Simulation summary

Crystal  Space group  Method  D_calc [g cm⁻³]  Average nearest-neighbor distance [Å]  Unit cell dimension a [Å]  c [Å]  ⟨d⟩ from the Cr site to its 6 NNs [Å]
trigonal Ti2CrN3  P-3m1, no. 164  DFT-PBEsol  5.849  2.069  2.970  7.054  2.043